formula	system	theory	remark	base-10 logarithm of the reaction probability per incident gas molecule at 300 °C, if not blocked by the layer
HCOOH* → HCO* + OH* on Mo(321) precovered with 6.3 Br atoms/nm²	1.11 nm² cell	harmonic transition-state theory on r²SCAN+rVV10//rev-vdW-DF2	the same calculation in rev-vdW-DF2 missed its lab check on clean surfaces' barriers; any barrier to entering the layer is left out	0.0
the reaction Ru(acac)3* → Ru(acac)2* + acac* on Ru(10-15) precovered with 5.9 CO per nm²	1.69 nm² cell, acac: acetylacetonate	harmonic transition-state theory on optB88-vdW//rev-vdW-DF2	the same calculation in rev-vdW-DF2 missed its lab check on clean surfaces' barriers; any barrier to entering the layer is left out; may be too fast, as any rise to the separated fragments isn't counted	0.0